Calculated properties

According to DFT-r2SCAN, Fe1 Gd1 Si1 [P4/nmm] (wavelength: 633, thickness: 10) has a chroma C* of 4, a share of sunlight that a flat surface absorbs of 50 %, a share of daylight that a film 10 nm thick passes of 31 % and a width of the hyperbolic range of photon energy of 0.00 eV.

According to DFT-r2SCAN, niobium indium carbide MAX phase [P6_3/mmc] (wavelength: 633, thickness: 10) has a chroma C* of 6, a share of sunlight that a flat surface absorbs of 48 %, a share of daylight that a film 10 nm thick passes of 24 % and a width of the hyperbolic range of photon energy of 0.00 eV.